Simulation summary

DFT (r2SCAN) predicts that Pt diffusion along the coincidence interface of Cu(111) with Ta-terminated WC-type TaN(0001) (matched at 4:3 surface cells, rotated by 30°, TaN strained by -0.6% and -0.6%) (remark: this method missed its lab check; an idealized interface) has an excess energy of Pt on a substitutional site over the most favorable Pt configuration there of 0.00 eV and an energy of the Pt–vacancy complex on Cu sites above the most stable Pt configuration there of 0.51 eV.